CaRh2GaGe [I4mm] by DFT (PBEsol) -> formation energy from the elements -0.77 eV/atom
alpha-AgGaO2 [R-3m], Cr_Ga, 1 in 7 by r2SCAN meta-GGA -> total magnetization of the cell 3.001 μB, largest local spin magnetic moment μ_spin 2.877 μB